r²SCAN run on LaMn2Al2 (space group I4/mmm, no. 139) finished: formation energy from the elements = -0.25 eV atom⁻¹